DFT results

r2SCAN gives CoPt$_2$Al$_4$(0001) (R$\bar{3}$m) (13.5 Å film) (remark: doubtful) a work function Φ of 4.33 eV. PBEsol gives the (0001) surface of Mg3YSc3 (P63/m) (5.2 Å film) a work function Φ of 3.61 eV. PBEsol predicts that NiNbO$_4$(100) (I4$_1$md) (9.8 Å film) has a work function Φ of 6.73 eV. HSEsol predicts that IrPt$_3$(100) (P4/nmm) (4.1 Å film) has a work function Φ of 5.16 eV. OFR2 predicts that Pd$_3$AsSe(001) (C2/m) (12.8 Å film) has a work function Φ of 4.86 eV. v2-sregTM predicts that L21 Rh$_2$CuSn(110) (8.7 Å film) has a work function Φ of 4.76 eV. r2SCAN gives the (0001) surface of MnCo3 (R-3m) (15.8 Å film) (remark: doubtful) a work function Φ of 5.09 eV. HISS predicts that the (101) surface of PdAgSn4 (P4/mmm) (15.1 Å film) has a work function Φ of 4.33 eV. PBEsol gives TaNiGe(100) (Pnma) (12.4 Å film) a work function Φ of 4.87 eV. vdW-DF2 gives SrY$_2$Ni$_4$Ga$_2$(110) (C2/m) (7.6 Å film) a work function Φ of 3.70 eV. PBEsol predicts that a (100)-oriented film of Pd$_2$Au$_2$Bi (about 14 Å thick (on the ordered crystal's own axes), with Cu for the outermost Au) has a work function Φ of 4.60 eV. HSE06 gives the (100) surface of CaPt2GeSi (P4/nmm) (10.6 Å film) (remark: doubtful) a work function Φ of 4.13 eV.